DFT results

When TaHfC2 in #10 (uniaxial strain ∥ [100]: +1.2%) is calculated with SevenNet-0 (machine-learned potential), the strain energy is 1.624 meV atom⁻¹ and the uniaxial normal stress (compression negative) is 3.677 GPa.
We ran PET-OMat-S (machine-learned potential) on MnCuSb in #119 (uniaxial strain ∥ [110]: +2%) and found that its strain energy is 1.102 meV atom⁻¹ and its uniaxial normal stress (compression negative) is 0.903 GPa.
When ordered AlAs0.5Sb0.5 in #115 ((001) plane strained biaxially by +3%, remaining dimensions unchanged) is calculated with SevenNet-l3i5 (machine-learned potential), the strain energy is 17.56 meV atom⁻¹ and the average in-plane normal stress (+ tensile, − compressive) is 3.226 GPa.
We ran PET-OMAD-S (machine-learned potential) on Sn3WO8 in #47 (-0.5% equibiaxial strain in (100)) and found that its strain energy is 0.533 meV atom⁻¹ and its average in-plane normal stress (+ tensile, − compressive) is -1.411 GPa.
When PdFe7 in #65 (uniaxial strain ∥ [100]: +1%) is calculated with EAM (force field), the strain energy is 0.424 meV atom⁻¹ and the uniaxial normal stress (compression negative) is 1.118 GPa.
When ordered In0.75Ga0.25P in #8 ((001) plane strained biaxially by +1.5%, remaining dimensions unchanged) is calculated with PET-OMat-S (machine-learned potential), the strain energy is 4.931 meV atom⁻¹ and the average in-plane normal stress (+ tensile, − compressive) is 2.023 GPa.
When PtSn2S5Se in #156 (uniaxial strain ∥ [0001]: +1%) is calculated with PBE+D3(BJ), the strain energy is 0.057 meV atom⁻¹ and the uniaxial normal stress (compression negative) is 0.260 GPa.
We ran r2SCAN on ordered RuGe0.75Si0.25 in #146 ((0001) plane strained biaxially by +2%, remaining dimensions unchanged) and found that its strain energy is 15.05 meV atom⁻¹ and its average in-plane normal stress (+ tensile, − compressive) is 8.438 GPa.
We ran PET-OMat-S (machine-learned potential) on Fe3MnGe8 in #21 (uniaxial strain ∥ [010]: +1%) and found that its strain energy is 0.900 meV atom⁻¹ and its uniaxial normal stress (compression negative) is 1.956 GPa.
We ran MACE-MPA-0 (machine-learned potential) on ZnHgSeTe in #3 ((001) plane strained biaxially by +3%, remaining dimensions unchanged) and found that its strain energy is 7.969 meV atom⁻¹ and its average in-plane normal stress (+ tensile, − compressive) is 1.382 GPa.
We ran PET-OMAD-S (machine-learned potential) on Ga6AlAs7 in R3m (-1.5% uniaxial strain along [1-100]) and found that its strain energy is 1.557 meV atom⁻¹ and its uniaxial normal stress (compression negative) is -1.466 GPa.
We ran GFN1-xTB (tight binding) on ordered Sn0.2Si0.3Ge0.5 in #5 (uniaxial strain ∥ [100]: -1%) and found that its strain energy is 0.620 meV atom⁻¹ and its uniaxial normal stress (compression negative) is -0.790 GPa.
We ran PBE on Ga2AlPAs2 in P3m1 (+2.4% uniaxial strain along [0001], other dimensions held) and found that its strain energy is 5.563 meV atom⁻¹ and its uniaxial normal stress (compression negative) is 3.213 GPa.
When orthorhombic tridymite (SiO2) in #20 (+2% equibiaxial strain in (001)) is calculated with PBE+D3(BJ), the strain energy is 2.652 meV atom⁻¹ and the average in-plane normal stress (+ tensile, − compressive) is 1.536 GPa.
We ran MACE-MPA-0+D3(BJ) (machine-learned potential) on NbAlMg4O8 in #82 (+3.38% shear deformation between [001] and [100]) and found that its strain energy is 2.109 meV atom⁻¹ and its shear stress τ is 1.566 GPa.
When ordered Si0.5Sn0.5 in #69 (-1.2% equibiaxial strain in (010)) is calculated with GFN1-xTB (tight binding) (remark: doubtful: it relaxed to a cell whose proportions differ from the given one's by over 8%), the strain energy is 2.220 meV atom⁻¹ and the average in-plane normal stress (+ tensile, − compressive) is -1.008 GPa.